Within DFT-PBEsol, a (001)-oriented surface of PdRa₂O₃ (space group Immm) (slab thickness = 13.5 Å) is found to have an E_vac − E_F of 2.04 eV.
Within DFT-PBEsol, Pt₃Mn (space group P6₃/mmc) is found to have a cell parameter a of 5.465 Å and a c-axis length of 4.511 Å.
A neutral vacant Am site in americium oxybromide (AmOBr) (space group P4/nmm) (24 atoms per supercell) was studied in DFT-PBEsol, where its average outward displacement of the defect's nearest neighbors equals 0.187 Å and its maximum displacement of a host atom from its unrelaxed position equals 0.187 Å.
VAu₃Se₄ (space group P-43m) was studied in DFT (LDA), where its effective mass of electrons equals 1.34 m_0.
Within DFT-PBEsol, a (110)-oriented surface of PdCo₄Sc₅ (space group P4/mmm) (slab thickness = 8.7 Å) is found to have a surface formation energy of 1.77 J m⁻².
BiIrSrBaO₆ (space group P1) was studied in HSEsol, where its net spin moment equals 0.20 μ_B/atom.
Within DFT (r2SCAN), CdSe (space group Fm-3m) is found to have a calculated gap between the highest occupied and lowest unoccupied levels of 0.027 eV.
Within DFT (LDA), Cu-site Mn in Sn₄CuCo (space group P4/mmm) (site fraction 1/4) (remark: doubtful: it includes the strain energy of another functional's geometry) is found to have a substitutional energy of 0.73 eV.